monoclinic arsenic triselenide by DSH (remark: doubtful: the k-points may have missed a band edge, or a crossing of bands) → calculated band gap 2.1 eV [observed: band gap = 2.1 eV (crystalline)]
CuAlTe2 (R3m), +3% uniaxial strain along [1-100] by r2SCAN → lowest optical phonon at the zone centre (negative if imaginary) 42.25 cm⁻¹
Au7Co (#225) by PBEsol (remark: not the ground state) → bulk modulus 168 GPa
TiWRhGa (Imm2) by HSE06 → volume 15 Å³ per atom
Ba2ScRuO6 (#225) by r2SCAN (remark: not the ground state) → energy of formation -2.8 eV per atom
Sc3CuZn3Si2 (#189) by PBEsol → elastic constant C33 190.6 GPa, elastic constant C44 99.71 GPa, Poisson's ratio (Hill average) 0.220, longitudinal speed of sound in a polycrystal 6.326 km/s, transverse speed of sound in a polycrystal 3.792 km/s, elastic Debye temperature 497.9 K
ordered CaS0.5Se0.5 (#123), under biaxial strain of -1.5% in the (001) plane by r2SCAN → strain normal to the (001) plane 0.524 %
CsSrInI6 (P312) by r²SCAN+D3(BJ) → mean electron mass 0.76 electron masses
V2MoFe (#225) by PBEsol (remark: doubtful) → mean Fermi velocity 2.345 10⁵ m/s
BaCaZnBi2 (#36), under biaxial strain of +1% in the (001) plane by r2SCAN → lattice constant a 4.818 Å, lattice constant b 18.79 Å, lattice constant c 7.475 Å, density 6.487 g/cm³, mean distance to the nearest neighbour 3.083 Å, shortest distance from Ca to its first shell of neighbours 3.241 Å
Al2In2GaN5 (#166) by PBEsol → bulk modulus 217 GPa
Al7GaC2O8 (#8) by HSE06 → calculated band gap 5.0 eV
TlAlCl2F4 (#12) by PBEsol → lowest optical phonon at the zone centre (negative if imaginary) 69.18 cm⁻¹, mean electronic relative permittivity 3.213, long-wavelength refractive index (mean over directions) 1.792
Na2InAlSeS3 (P1) by PBEsol → hole mass (harmonic mean over directions) 0.689 m_e, shear modulus (Hill average) 9.99 GPa, Young's modulus (Hill average) 26.98 GPa, highest zone-centre vibration of the computed cell 442.3 cm⁻¹, energy of mixing from Na2InAlSe4 and Na2InAlS4 in the I-4 structure 0.792 meV/atom, Poisson's ratio (Hill average) 0.350
YScCTe (#164), cell parameters taken from YScCSe by BEEF-vdW → density of states within about 0.2 eV of the Fermi level 0.173 states/eV per atom
ordered Cd0.5Zn0.5O (#115) by r²SCANh → calculated band gap 1.2 eV
HfSiCSn (#160), cell parameters taken from GeSiCSn by PET-OMat-S (machine-learned potential) → lowest optical phonon at the zone centre (negative if imaginary) -76.09 cm⁻¹
ScZrNi4Ga2 (#187) by MACE-MPA-0 (machine-learned potential) → lowest optical phonon at the zone centre (negative if imaginary) 95.00 cm⁻¹
AgCuMgSnTe4 (#82), ε_[001] = -2%, uniaxial by MACE-MPA-0 (machine-learned potential) → lowest optical phonon at the zone centre (negative if imaginary) 38.30 cm⁻¹
Ag2HgSnS4 (#121), ε_[001] = +0.5%, uniaxial by PBEsol → volume 24 Å³ per atom
Mo3Ru5 (#187) by r2SCAN → energy of formation 0.1 eV per atom
CdI2-type nickel dioxide, shear strain of +3% between the [11-20] and [0001] directions by MS0 → calculated band gap 1.8 eV
V5Si (#166), cell parameters taken from Ti5Si by HISS → calculated band gap 0.0 eV
BeCd2S2Se (#119) by r2SCAN → hole mass (harmonic mean over directions) 0.383 m_e, shear modulus (Hill average) 21.53 GPa, Young's modulus (Hill average) 58.32 GPa, elastic constant C11 101.9 GPa, elastic constant C12 35.14 GPa